DFT results

| formula | system | method | remark | share of the named motion in the band [%] |
|---|---|---|---|---|
| bare (110)-oriented Mo | band of the rock of CH3 bonded to Si (mixed with the rock of CH3 bonded to Mo and Si; the higher in wavenumber of 2 such; one mode per cell) at the reacting site before the step F* + SiMe3* → SiMe3F (earlier: SiMe3F dissociates at its bond to F), 1.1 nm² cell | r2SCAN+rVV10 | - | 60 |
| amorphous SiO2 with 4.1 OH/nm² | band of the twist of CH2 bonded to C and N (mixed with the bend of OH bonded to Si; the higher in wavenumber of 2 such; one mode per cell) at the reacting site after the step O-H* + SiMe3(NC4H8) → O-SiMe2(NC4H8)* + CH4, 1.5 nm² cell | r2SCAN+rVV10 | one small patch, and a learned potential made the glass; the product may have lower forms | 55 |
| amorphous InGaZnO4 with 6.9 OH per nm² | band of the skeletal bend at Al bonded to C and three O (the lower in wavenumber of 2 such; 2 modes per cell) at the reacting site before the step O-AlMe(OiPr)* + H2O → O-Al(OH)(OiPr)* + CH4 (earlier: AlMe2(OiPr) monomer binds at O-H and loses Me as CH4), 1.2 nm² cell | r2SCAN+rVV10 | one small patch, and a learned potential made the glass | 23 |
| β-Si3N4(0001) with NH2 and NH coverages of 6.0 and 6.0 nm⁻² | band of the twist of CH2 bonded to C and Si (mixed with the rock of CH3 bonded to C; one mode per cell) at the reacting site after the step N-H* + Si(nPr)(OMe)3 → N-Si(nPr)(OMe)2* + MeOH, 1.5 nm² cell | r2SCAN+rVV10 | the product may have lower forms | 45 |
| (0001)-oriented α-Al2O3 with a hydroxylated surface (15.3 bridging OH sites/nm²) | band of the bend of OH bonded to two Al and Hf (the 3rd highest in wavenumber of 3 such; one mode per cell) at the reacting site after the step O-H* + O-HfCl3* → (O)2HfCl2* + HCl (earlier: HfCl4 binds at O-H and loses Cl as HCl), 1.4 nm² cell | r2SCAN+rVV10 | the product may have lower forms | 64 |